| Compound | System | Functional | Remark | Result |
|---|---|---|---|---|
| Si dangling bond (backed by three O) near the interface of nitrided SiO2 on Si0.75Ge0.25(110) strained to Si | 6.1 Å into the amorphous SiO2 from interface 1 | DFT-r2SCAN | one site in one model; one charge is only metastable; a lower electronic state wasn't relaxed; the same calculation in HSE06 missed its lab check | (0/-1) charge transition level above the VBM of Si₀.₇₅Ge₀.₂₅ 1.38 eV |
| interstitial hydrogen near the interface of a HfO₂/SiO₂ stack on Si₀.₇₅Ge₀.₂₅(001) strained to the Si lattice | 0.7 Å into the amorphous SiO2 from interface 4, the lower (001) face of Si0.75Ge0.25 against SiO2, bonded to 1 O at charge +1, bonded to 1 Si at charge -1 | DFT-HSE06 | one site in one model; not converged with the cell's size; its depth differs with its charge; this method missed its lab check | (+1/-1) charge transition level above the VBM of Si₀.₇₅Ge₀.₂₅ 0.16 eV; E_CBM(Si₀.₇₅Ge₀.₂₅) − ε(+1/-1) 0.75 eV; E(+1/-1) − E_V, with E_V of amorphous HfO₂ 3.67 eV; separation between the amorphous HfO₂ conduction-band edge and the +1/-1 trap level, E_C − E_t 1.88 eV; E(+1/-1) − E_V, with E_V of amorphous SiO₂ 4.25 eV; separation between the amorphous SiO₂ conduction-band edge and the +1/-1 trap level, E_C − E_t 3.22 eV |
| interstitial H near the Si₀.₇₅Ge₀.₂₅/Si(001) heterointerface, Si₀.₇₅Ge₀.₂₅ coherent with the Si substrate | 8.3 Å into the Si0.75Ge0.25 from interface 1, bonded to 2 Si at charge +1, bonded to 1 Si at charge -1 | DFT-r2SCAN | one site in one model; a metastable level in HSE06; the same calculation in HSE06 missed its lab check | (+1/0) charge transition level above the VBM of Si₀.₇₅Ge₀.₂₅ 0.41 eV; (0/-1) charge transition level above the VBM of Si₀.₇₅Ge₀.₂₅ 0.09 eV |